Simulation summary

[DFT-PBEsol] monoclinic lutetium dititanate (Lu₂Ti₂O₇) [C2/m]: ε(0) = 14.3
[DFT-PBEsol] tetragonal ZnCu₂I₄ [I-42m], +1% uniaxial strain along [100]: ε(0) = 7.2
[DFT-r2SCAN] Ba3SrHf2Se6S2 [C2]: ε(0) = 10.6
[DFT-PBEsol] monoclinic ZrTlS₂Cl [P2₁/m] (remark: doubtful): ε(0) = 26.7
[DFT-r2SCAN] Mg2CdZnTe4 [Pmm2]: ε(0) = 8.9
[r2SCAN+D3(BJ)-ATM] CsPdBr3 [C2/m], +1.5% biaxial strain in the (100) plane: ε(0) = 5.9
[DFT-PBEsol] rhombohedral GaInSc₅N₇ [R3m]: ε(0) = 46.8
[DFT-PBEsol] orthorhombic CuYBaSe₃ [Cmcm], -3% biaxial strain in the (001) plane (remark: doubtful): ε(0) = 15.6
[r2SCAN+D4] rhombohedral ordered ZnAl₁.₅Ga₀.₅O₄ [R-3m]: ε(0) = 9.0
[DFT-r2SCAN] BeZnTe2 [Pmc21]: ε(0) = 9.2
[DFT-r2SCAN] Ba2MgB2O6 [R-3m]: ε(0) = 11.3
[DFT (LDA)] LiHfIrSi [F-43m]: ε(0) = 26.1
[DFT-r2SCAN] Na3Sr3P2Sb [P-62m]: ε(0) = 17.7
[DFT-PBEsol] tetragonal AlInMgSe₄ [I-4], +0.5% biaxial strain in the (110) plane: ε(0) = 9.2
[DFT-PBEsol] cubic LuNa₃O₃ [Pm-3m]: ε(0) = 14.2
[DFT-PBEsol] rhombohedral Ba₂BN₂Br [R-3m]: ε(0) = 8.9
[r2SCAN+D3(BJ)] rhombohedral ordered Mg₀.₂₅Cd₀.₇₅S [R3m]: ε(0) = 8.1
[DFT-PBEsol] cubic IrNaRbCsCl₆ [F-43m]: ε(0) = 7.9
[r2SCAN+D3(BJ)] tetragonal SnGaAgO₄ [I-4], on the lattice of AgScSnO4 (remark: doubtful): ε(0) = 8.7
[DFT-r2SCAN] trigonal Zn₅CdS₄Se₂ [P3m1], +4.5% shear strain between [0001] and [11-20]: ε(0) = 9.1
[r2SCAN+D3(BJ)] monoclinic ordered PtBr₀.₅Cl₂.₅I [Cm] (remark: doubtful): ε(0) = 9.8
[DFT-r2SCAN] orthorhombic CuKSe [Cmcm]: ε(0) = 5.6
[DFT-PBEsol] tetragonal ordered CdSn₀.₅Si₀.₅P₂ [I-4], -2.4% biaxial strain in the (110) plane (remark: doubtful): ε(0) = 14.2
[DFT-PBEsol] monoclinic ordered Zn₀.₅Cd₀.₅Ga₂O₄ [C2/m], +2.4% shear strain between [001] and [010] (remark: doubtful): ε(0) = 13.3
[r2SCAN+D3(BJ)] orthorhombic ZrLiNO [Pmmn]: ε(0) = 35.4
[DFT (LDA)] K2SnH6 [P-3m1] (remark: doubtful): ε(0) = 8.6
[DFT-r2SCAN] monoclinic BiLu₂SbO₈ [C2]: ε(0) = 17.0
[DFT-r2SCAN] monoclinic HfRb₂F₄Cl₂ [C2/m]: ε(0) = 6.6
[DFT-PBEsol] Ga5BP6 [Pmm2] (remark: doubtful): ε(0) = 12.6
[DFT-PBEsol] shirokshinite (K₀.₅Na₀.₅MgSi₂O₅F): ε(0) = 7.3
[DFT-PBEsol] trigonal YCdRbF₆ [P312], on the lattice of RbCdBiF6: ε(0) = 6.4
[DFT-r2SCAN] Ba5SSe4 [Immm], +2.4% uniaxial strain along [010]: ε(0) = 13.7